We ran LDA on NbTaN2 [Imm2, no. 44] and found that its calculated direct band gap is 0.695 eV.
We ran LDA on a sheet of BiCl3 (+1.6% in-plane uniaxial strain perpendicular to the shortest lattice vector, other dimensions fixed) and found that its calculated direct band gap is 3.329 eV.
We ran HSE06 on NbKCl6 [F-43m, no. 216] ((001) biaxial strain, ε = +2.4%) and found that its calculated direct band gap is 3.024 eV.
Experiment gives unstrained SiC (cubic, F-43m) a smallest direct gap of 6.0 eV (300 K). We ran LDA on 4H-SiC ((0001) biaxial strain, ε = -1.5%) and found that its calculated direct band gap is 3.242 eV.
Experimentally, unstrained TiO2 (rutile, P42/mnm) has a smallest direct gap of 3.2 eV. When rutile TiO2 [P4_2/mnm, no. 136] (uniaxially strained by +2% along [001]) is calculated with LDA, the calculated direct band gap is 1.736 eV.
We ran r²SCAN on GaScN2 [R-3m, no. 166] (in the ScInN2 lattice) and found that its calculated direct band gap is 2.244 eV.
When SrFCl [P4/nmm, no. 129] (in the BaFCl lattice) is calculated with rev-vdW-DF2, the calculated direct band gap is 5.133 eV.
We ran optB88-vdW on In3Al5P2As2Sb4 [Cm, no. 8] and found that its calculated direct band gap is 0.501 eV.
When TaAlO4 [P-4m2, no. 115] is calculated with HSE06@PBE, the calculated direct band gap is 4.966 eV.
We ran r²SCAN+rVV10 on As4OSe4Te [Cm, no. 8] (in the Sb4OSe4Te lattice) (remark: doubtful: the gap is so narrow that the bands may be crossed or inverted) and found that its calculated direct band gap is 0.340 eV.
When cubic perovskite RbPbCl3 [Pm-3m] (at 0.5 GPa) is calculated with r²SCAN, the calculated direct band gap is 2.365 eV.
When a sheet of GaInS2 (biaxial in-plane strain ε = -1%) is calculated with WC, the calculated direct band gap is 2.012 eV.